Calculated properties

BeZnSnGeP4 (space group I-4); PBEsol; harmonic mean of the directional hole effective masses: 0.218 m0
Ge5SiN8 (space group I-4), (001) in-plane biaxial strain of +1%, no out-of-plane cell relaxation; PBEsol; average nearest-neighbor distance ⟨dNN⟩: 1.824 Å; shortest center-to-vertex distance in the Si coordination polyhedron: 1.770 Å; longest Si bond length in the first coordination shell: 1.770 Å